ωB97X-D3(BJ) predicts that the reactant complex of the gas-phase ligand exchange Ta(CH3O)5 + Zn(C2H5)2 → Ta(C2H5)(CH3O)4 + Zn(C2H5)(CH3O) (singlet) has a Ta-O distance (bond that the reaction breaks) of 1.91 Å, a Ta-O Mayer bond order (bond that the reaction breaks) of 0.96, a Zn-C distance (bond that the reaction breaks) of 1.98 Å, a Zn-C Mayer bond order (bond that the reaction breaks) of 0.97, a Ta-C distance (bond that the reaction forms) of 3.92 Å and a Ta-C Mayer bond order (bond that the reaction forms) of 0.02.